{"formula": "Na2TeO3", "sg": "Pma2", "xc": "MACE-MPA-0 (machine-learned potential)", "remark": "doubtful: it includes the strain energy of another functional's geometry", "ΔH_f [eV/atom]": -1.6, "experiment": "Na2TeO3 (P21/c): formation enthalpy = -1003 kJ/mol"}
{"formula": "FePtSb", "sg": "P-62m, #189", "xc": "LAK", "near-Fermi-level density of states (DOS, window half-width ≈ 0.2 eV) [states/eV per atom]": 0.519, "spin polarization near E_F [%]": -36.23, "largest on-site spin moment [μB]": 3.081}